GGA-PBE gives a neutral Ge vacancy (site 3 of 4) in Sn3SiGe4 in P3m1 (32-atom cell, from the pure elements) an E_f of 1.39 eV. As measured, TiFe (Pm-3m) has a = 2.976 Å (bcc). GGA-PBE gives TiFe in Pm-3m an a of 2.950 Å.